r2SCAN gives the point defect Ag(Ga) in monoclinic InGaZnO4 (P2/m, #10) (net charge -2, row-wise ordering of Ga and Zn atoms) a q_Bader(O) for one atom 2.2 Å from the defect center of -1.25 e, a mean QTAIM charge q(O) of 3 atoms 2.3 Å from the centre of the defect of -1.27 e, a q_Bader(O) for one atom 2.6 Å from the defect center of -1.30 e, a mean QTAIM charge q(Zn) of 2 atoms 3.1 Å from the centre of the defect of 1.35 e, a q_Bader(Ga) for one atom 3.2 Å from the defect center of 1.93 e and a mean QTAIM charge q(Zn) of 2 atoms 3.3 Å from the centre of the defect of 1.32 e. ωB97M-V//r2SCAN+rVV10 gives the reaction O-Hf(NEtMe)3* + HCOOH → O-Hf(NEtMe)2(O2CH)* + HNEtMe (co-reactant's ligand exchange; following O-H* + Hf(NEtMe)4 → O-Hf(NEtMe)3* + HNEtMe; the grafted Hf is bonded to one O and one OH of the surface) on α-cristobalite SiO2(101) surface with a single-silanol density of 4.9 nm⁻² (1.63 nm² surface cell) (remark: r2SCAN+rVV10 missed its lab check on barriers; a higher saddle may lie on the way; a lower path may exist; other bonds change too; the saddle may be that of another motion) an activation energy of the reverse reaction starting from the adsorbed products of 1.63 eV. RPBE//rev-vdW-DF2 gives CH3C(CH)(O)C(CH)CH2 adsorbed on Ru(10-11) (remark: the same calculation in rev-vdW-DF2 missed its lab check) a formation energy w.r.t. CH4(g) + H2O(g) + H2(g) of 7.55 eV. HSE06-D3//r2SCAN+rVV10 predicts that SiF2 on the 2×1 reconstructed Si(100) surface terminated by one Cl per dimer atom (coverage 0.85 per nm², reacted: SiF2Cl (with Cl from the surface, on Si)) (remark: not checked against measurements; other products may be lower) has a reactive adsorption energy relative to the gas-phase molecule (negative = exothermic) of -1.86 eV. HISS gives O vacancy in amorphous In–Ga–Zn–O with a cation ratio In:Ga:Zn of 4:2:3 (sample #5 (168 atoms), Fermi level at the CBM, relative to ½O2) (remark: a learned potential made the glass; not checked against measurements) a site-minimum formation energy, charge +2 of 2.89 eV and a site-minimum formation energy, charge 0 of 2.91 eV. r2SCAN+rVV10 predicts that the reaction SiMe2(NMe2)2 → SiMe2(NMe2)* + NMe2* (dissociative adsorption) on bare m-HfO2(-111) (1.31 nm² surface cell) has a Si–O distance for the bond formed in the reaction, in the product of 1.65 Å and a N–Hf distance for the bond formed in the reaction, in the product of 2.12 Å. rev-vdW-DF2 predicts that O-substitutional C in freestanding ML BiOCl (remark: a further charge may be stable) has a thermodynamically stable charge state with the Fermi level at mid-gap of 2 e. r2SCAN+rVV10 predicts that strontium-doped Hf0.5Zr0.5O2 in the polar Pca2_1 phase, Sr on 3.12% of cation sites with compensating V_O on 1.56% of O sites ((001)-oriented film, ε = +3% (biaxial), one Zr16Hf15SrO63 special quasirandom structure, monodomain, x1 along the long cell axis, x3 along P referenced to fluorite) (remark: not checked against measurements) has a piezoelectric constant e33 of -2.65 C/m², a piezoelectric constant e31 of -4.37 C/m², a piezoelectric constant e32 of -2.65 C/m², a piezoelectric constant e15 of -0.82 C/m² and a piezoelectric constant e24 of 0.20 C/m². rev-vdW-DF2 predicts that Ta(NH3)F2 adsorbed on N-terminated ε-TaN(10-11) has a minimum bond length from adsorbed-species tantalum to surface nitrogen of 1.97 Å, a nearest-neighbor distance from adsorbate Ta to surface Ta of 2.84 Å, a minimum bond length from adsorbed-species fluorine to surface tantalum of 2.08 Å, a length of the longest Ta-F bond within the adsorbed species of 2.15 Å, a Ta-N bond length of the adsorbed species of 2.34 Å and a N-H bond length of the adsorbed species of 1.03 Å.